Simulation summary

When Ga$_{\mathrm{Al}}$-Zn$_{\mathrm{Al}}$ in aluminium nitride (charge 0, spin 1/2, about Cs symmetry, nucleus: Al with 4 N at 1.87 to 1.90 Å, 1.9 Å from the atom with the most spin) is calculated with PBEsol on HSE06 geometries (remark: the isotropic part lacks core polarization), the isotropic component of the aluminum-27 hyperfine interaction is -15.1 MHz and the ²⁷Al dipolar hyperfine coupling b (A$_{∥}$ = a$_{iso}$ + 2b) is 0.49 MHz.